Calculated properties

With PBEsol, we obtain for ScCu4ZnAl2 (P4/mmm, no. 123) (remark: without LO-TO splitting) a maximum zone-center phonon frequency (no LO-TO splitting) of 320 cm⁻¹.

With HSE06, we obtain for LiZrSe2 (P-3m1, no. 164) (+1.5% [0001] uniaxial strain) (remark: without LO-TO splitting) a maximum zone-center phonon frequency (no LO-TO splitting) of 310 cm⁻¹.

Calculations on LiAlS2O8 (C2/m, no. 12) with PBEsol (remark: without LO-TO splitting) yield a maximum zone-center phonon frequency (no LO-TO splitting) of 1296 cm⁻¹.

Calculations on W6B3C (Amm2, no. 38) with r²SCAN (remark: without LO-TO splitting) yield a maximum zone-center phonon frequency (no LO-TO splitting) of 588 cm⁻¹.

With PET-OMAD-S (machine-learned potential), we obtain for ZrTi4C5 (I4/m) (remark: without LO-TO splitting) a maximum zone-center phonon frequency (no LO-TO splitting) of 683 cm⁻¹.

Calculations on CaAl2C2 (P-3m1) with PBEsol (remark: without LO-TO splitting) yield a maximum zone-center phonon frequency (no LO-TO splitting) of 595 cm⁻¹.

Calculations on CoTeI (Pmmn) (+1.6% uniaxial strain along [100]) with LDA (remark: without LO-TO splitting) yield a maximum zone-center phonon frequency (no LO-TO splitting) of 252 cm⁻¹.

With r²SCAN, we obtain for MgRuGa (Pmmm) (remark: without LO-TO splitting) a maximum zone-center phonon frequency (no LO-TO splitting) of 317 cm⁻¹.

Calculations on AlPGeS (P3m1, no. 156) (fixed AlPSiS cell) with vdW-DF3-opt1 (remark: without LO-TO splitting) yield a maximum zone-center phonon frequency (no LO-TO splitting) of 452 cm⁻¹.

With PET-OMAD-S (machine-learned potential), we obtain for Hf3TiC4 (Pmmm, no. 47) (remark: without LO-TO splitting) a maximum zone-center phonon frequency (no LO-TO splitting) of 696 cm⁻¹.

Calculations on Cs3Au3P2 (R-3m) (+2.25% uniaxial strain along [11-20], other dimensions held) with PBEsol (remark: without LO-TO splitting) yield a maximum zone-center phonon frequency (no LO-TO splitting) of 313 cm⁻¹.

With PET-OMat-S (machine-learned potential), we obtain for InAlO3 (R3c, no. 161) (remark: without LO-TO splitting) a maximum zone-center phonon frequency (no LO-TO splitting) of 656 cm⁻¹.

Calculations on NiAu2In4 (R-3m, no. 166) with r²SCAN (remark: without LO-TO splitting) yield a maximum zone-center phonon frequency (no LO-TO splitting) of 219 cm⁻¹.

With r²SCAN, we obtain for In3Ga2Al2Sb7 (R3m, no. 160) (remark: without LO-TO splitting) a maximum zone-center phonon frequency (no LO-TO splitting) of 322 cm⁻¹.

Calculations on PtZn2 (P-3m1, no. 164) with HSE06 (remark: without LO-TO splitting) yield a maximum zone-center phonon frequency (no LO-TO splitting) of 193 cm⁻¹.

Calculations on VGa (Cmcm, no. 63) (+1.5% biaxial strain parallel to (001), zero out-of-plane strain) with r²SCAN (remark: without LO-TO splitting) yield a maximum zone-center phonon frequency (no LO-TO splitting) of 302 cm⁻¹.

Calculations on AlSeF (C2/m, no. 12) with SevenNet-l3i5+D3(BJ) (machine-learned potential) (remark: without LO-TO splitting) yield a maximum zone-center phonon frequency (no LO-TO splitting) of 609 cm⁻¹.

Calculations on MoIr4Al5 (P4/mmm, no. 123) with MACE-MPA-0 (machine-learned potential) (remark: without LO-TO splitting) yield a maximum zone-center phonon frequency (no LO-TO splitting) of 381 cm⁻¹.

Calculations on Ru3RhSn8 (P422, no. 89) ((100) in-plane biaxial strain of +2%) with MACE-MPA-0 (machine-learned potential) (remark: without LO-TO splitting) yield a maximum zone-center phonon frequency (no LO-TO splitting) of 162 cm⁻¹.

With HSE06, we obtain for VMnGa (I4mm, no. 107) (+1.5% [001] uniaxial strain) (remark: without LO-TO splitting) a maximum zone-center phonon frequency (no LO-TO splitting) of 396 cm⁻¹.

Calculations on Al3As2Sb (Imm2, no. 44) with PET-MAD-S 1.6 (machine-learned potential) (remark: without LO-TO splitting) yield a maximum zone-center phonon frequency (no LO-TO splitting) of 348 cm⁻¹.

Calculations on BaEu4Na (P4/mmm, no. 123) with PET-OMat-S (machine-learned potential) (remark: without LO-TO splitting) yield a maximum zone-center phonon frequency (no LO-TO splitting) of 127 cm⁻¹.

Calculations on VWRhAg (Pmmm) with PBEsol (remark: without LO-TO splitting) yield a maximum zone-center phonon frequency (no LO-TO splitting) of 249 cm⁻¹.

Calculations on Ca3W2P6 (I4/mmm, no. 139) with PBEsol (remark: without LO-TO splitting) yield a maximum zone-center phonon frequency (no LO-TO splitting) of 474 cm⁻¹.

Calculations on NiPtAg2O4 (P2/m, no. 10) (+1.5% [010] uniaxial strain) with r²SCAN (remark: without LO-TO splitting) yield a maximum zone-center phonon frequency (no LO-TO splitting) of 677 cm⁻¹.

Calculations on Ca2Bi2O7 (P-1, no. 2) with PET-OMat-S (machine-learned potential) (remark: without LO-TO splitting) yield a maximum zone-center phonon frequency (no LO-TO splitting) of 631 cm⁻¹.

Calculations on B4PAsSb2 (Pmm2) (at 2 GPa) with PET-MAD-S 1.6 (machine-learned potential) (remark: without LO-TO splitting) yield a maximum zone-center phonon frequency (no LO-TO splitting) of 746 cm⁻¹.

Calculations on Fe2CuAl3 (P4/mmm) with PET-OMat-S (machine-learned potential) (remark: without LO-TO splitting) yield a maximum zone-center phonon frequency (no LO-TO splitting) of 362 cm⁻¹.

Calculations on Mg5S3SeTe (Imm2, no. 44) (applied [100]–[010] shear of +2.25%) with PBEsol (remark: without LO-TO splitting) yield a maximum zone-center phonon frequency (no LO-TO splitting) of 371 cm⁻¹.

Calculations on Pt3Al (Pm-3m, no. 221) ((001) in-plane biaxial strain of -2.4%) with PBEsol (remark: without LO-TO splitting) yield a maximum zone-center phonon frequency (no LO-TO splitting) of 244 cm⁻¹.

With r²SCAN, we obtain for YRhH6 (R-3m, no. 166) (remark: without LO-TO splitting) a maximum zone-center phonon frequency (no LO-TO splitting) of 2069 cm⁻¹.

With PBEsol, we obtain for Cs2YScS4 (P-3m1, no. 164) (remark: without LO-TO splitting) a maximum zone-center phonon frequency (no LO-TO splitting) of 330 cm⁻¹.